## Ni2AuIn4 (R-3m)
vdW-DF3-opt2 results
density of states N(E) averaged over approximately EF ± 0.2 eV: 0.484 states/eV per atom